Computed values

* Cu2 Ta3 [I4/mmm], neutral Ta vacancy (V_Ta) (9-fold site), simulation box of 25 atoms: DFT-HSE06 electronic DOS in a window of about ±0.4 eV centered on the Fermi energy 0.496 states/eV per atom